Calculated properties

Task: estimate the rSCAN result for YScN2 in P3m1 (on the lattice of YAlN2).
Answer: mean electron effective mass 0.59 m_e

Task: estimate the PBE+D3 result for rock-salt SrS in Fm-3m (+4.5% shear strain between [001] and [110]) (remark: doubtful).
Answer: mean electron effective mass 0.41 m_e